Calculated properties

At the r2SCAN level, Au₆CuGa₂ (#12) shows a density of states at the Fermi level with spin-orbit coupling of 0.29 per eV per atom.
According to r2SCAN, GaK₃O₃ (#12) has a slope of Eg versus pressure of 87.3 meV/GPa, a calculated hydrostatic deformation potential of the gap (dE_g/dlnV) of -3.73 eV, a calculated dE_g^dir/d ln V of -3.73 eV and a bulk modulus of 42.7 GPa.
At the r2SCAN level, GaLa₅Rh₂ (#140) shows a La 5d partial density of states at the Fermi level per eV per La atom of 0.95, a La 4f partial density of states at the Fermi level per eV per La atom of 0.11, a Rh 4d partial density of states at the Fermi level per eV per Rh atom of 0.27, a Ga 4s partial density of states at the Fermi level per eV per Ga atom of 0.028 and a Ga 4p partial density of states at the Fermi level per eV per Ga atom of 0.69.
According to r2SCAN+U, CuMgO₁₀Si₄ (#130) has a shortest Si–O bond length of 1.60 angstrom, a shortest Cu–O bond length of 1.96 angstrom and a shortest Mg–O bond length of 2.13 angstrom.
At the r2SCAN+rVV10 level, ordered Hg₀.₅Cd₀.₅Br₂ (#115) shows an in-plane electron effective mass m*ab of 0.31 mₑ and an electron effective mass along c of 0.37 mₑ.
According to r2SCAN+U, K2TlUCl6 (C2/m) has a formation energy from the elements of -2.0 eV atom⁻¹.
According to r2SCAN+rVV10, KPa₃S₈Tl₂ (#160) has a calculated energy gap Eg in the insulating spin channel of 2.22 eV.
At the r2SCAN level, Ni3Pd3Pt (R-3) shows an absolute local spin moment on Ni including SOC of 1.00 μB, an absolute local spin moment on Pd including SOC of 0.25 μB, an absolute local spin moment on Pt including SOC of 0.36 μB and a net spin magnetic moment including spin–orbit interaction of 3.84 μB per formula unit.
At the r2SCAN level, FeIrNi₂ (#123) shows a Fe 3d partial density of states at the Fermi level per eV per Fe atom of 0.27, a Ni 3d partial density of states at the Fermi level per eV per Ni atom of 0.43 and an Ir 5d partial density of states at the Fermi level per eV per Ir atom of 0.65.
According to r2SCAN, CrO₆PdSn (#102) has an elastic tensor component C11 of 273 GPa, an elastic tensor component C12 of 211 GPa, an elastic tensor component C13 of 165 GPa, an elastic tensor component C33 of 460 GPa, an elastic tensor component C44 of 88.9 GPa and an elastic tensor component C66 of 213 GPa.
At the r2SCAN+rVV10 level, CCl₁₃Cs₄Sc₆ (#141) shows a Fermi-level density of states of 0.27 per eV per atom.
At the r2SCAN+rVV10 level, BiLa₂S₆Tl₃ (#12) shows an elastic tensor component C11 of 84.0 GPa, an elastic tensor component C12 of 28.9 GPa, an elastic tensor component C13 of 33.6 GPa, an elastic tensor component C22 of 84.2 GPa, an elastic tensor component C23 of 33.6 GPa and an elastic tensor component C33 of 64.9 GPa.
According to r2SCAN, La2Pd5Ge (I4mm) has a shortest Pd–Ge bond length of 2.48 angstrom and a shortest La–Pd bond length of 3.03 angstrom.
At the r2SCAN level, GeNb₂SiV₂ (#99) shows a calculated E_gap of 0.0 eV.
According to r2SCAN, CGaRuSc₂ (#123) has an average partial charge on scandium by Bader partitioning of 1.59 e, an average partial charge on ruthenium by Bader partitioning of -0.46 e, an average partial charge on gallium by Bader partitioning of -1.08 e and an average partial charge on carbon by Bader partitioning of -1.65 e.
At the r2SCAN level, HfTiRh2 (Fm-3m) shows an ε1 at 633 nm of -0.31 and an imaginary part of the dielectric constant at a wavelength of 633 nm of 7.8.
According to r2SCAN, NbPTi (#62) has an elastic tensor component C11 of 359 GPa, an elastic tensor component C12 of 142 GPa, an elastic tensor component C13 of 87.3 GPa, an elastic tensor component C22 of 319 GPa, an elastic tensor component C23 of 122 GPa and an elastic tensor component C33 of 352 GPa.
At the r2SCAN+rVV10 level, CuTe₂Y₃ (#12) shows a formation energy from the elements of -1.1 eV atom⁻¹.
According to r2SCAN, F₆GeRh (#2) has an n-type DOS effective mass of 4.6 mₑ, an effective density of states in the conduction band at 300 K of 2.5e+20 per cm³, a CB1–CB2 separation within the CBM spin channel of 3.58 eV, a spin splitting between the conduction band edges of 0.54 eV, a hole effective mass of 9.1 mₑ and an effective hole mass for density of states calculations of 5.4 mₑ.
According to r2SCAN, CuIrNi₄ (#12) has an average partial charge on nickel by Bader partitioning of 0.11 e, an average partial charge on iridium by Bader partitioning of -0.57 e and an average partial charge on copper by Bader partitioning of 0.13 e.
At the r2SCAN level, MnRu₅ (#189) shows a magnetization M of 0.0 μB/atom.
At the r2SCAN level, Al₂NbTi (#123) shows a mean Ti Bader volume of 11.6 Å3, a mean Nb Bader volume of 20.1 Å3 and a mean Al Bader volume of 16.7 Å3.
At the HSE06 level, HoMoO₆Sr₂ (#14) (remark: 4f moments left out) shows a size of the largest magnetic moment inside any molybdenum atomic sphere of 0.52 μB.
At the r2SCAN level, Ir₂PdSn₃Y₃ (#189) shows a Sn 5s electron count per atom (filled states) of 1.3, a mean energy of the filled tin 5s states measured from the Fermi level of -7.99 eV, a Sn 5p electron count per atom (filled states) of 2.8 and a mean energy of the filled tin 5p states measured from the Fermi level of -3.07 eV.
According to r2SCAN, La₂O₆RhY (#14) has an E_above_hull of 32 meV/atom, a cohesive energy of 6.50 eV atom⁻¹ and a mass per unit volume of 6.82 g/cm³.
According to r2SCAN+SOC, double perovskite Ca₂O₆SbSc has an energy separation of the spin-split valence bands of 0.00 meV, a VB spin-splitting coefficient α of 0.00 eV Å, a conduction-electron spin splitting of 0.00 meV and a CB spin-splitting coefficient α of 0.00 eV Å.
According to r2SCAN, YThPt6 (P4/mmm) has an optical absorption per unit volume of a small spherical particle in water between 400 and 700 nm of 7.7 μm²/μm³ and an optical absorption per unit volume of a small spherical particle in water between 700 and 1350 nm of 2.3 μm²/μm³.
According to r2SCAN+rVV10, Cd(SH)2 (P-1) has a formation energy from the elements of -0.4 eV atom⁻¹.
According to r2SCAN, Li₂Pb₃S₆U (#12) has a cell volume per atom of 24 Å³/atom.
According to r2SCAN, Ga₄MgPd₂ (#136) has a mean Mg Bader volume of 6.7 Å3, a mean Pd Bader volume of 21.8 Å3 and a mean Ga Bader volume of 16.8 Å3.
According to r2SCAN, Ca3Rh4Ga2 (C2/m) has a formation energy from the elements of -0.6 eV atom⁻¹.
At the r2SCAN level, NiRuS4 (P21/c) shows an electron effective mass m* of 1.90 mₑ.